Compound, Case, Functional, Remark, Reaction energy for Ge doping that consumes rutile GeO2 and yields monoclinic ZrO2 [eV per Ge]
"m-ZrO2 (-111) slab in vacuum (P21/c, 6 cation layers)", "with 2 H2O taken up on each face, doped with 1 Ge for Zr per 44 Å² cell, dopants in the middle layers", one-shot HSE06 on r2SCAN+rVV10 orbitals and geometries, not checked against measurements, 1.119